Simulation summary

Fe2WO6 in Pbcn / r2SCAN / maximum local magnetic moment 3.81 μ_B / saturation magnetic polarisation Js 0.00 T / energy by which FM order is favored over the best competing order -157 meV per magnetic atom
Y8MoSi7O28 in Cm / r²SCAN0 (remark: the magnetic order is undecided) / maximum local magnetic moment 0.94 μ_B / saturation magnetic polarisation Js 0.04 T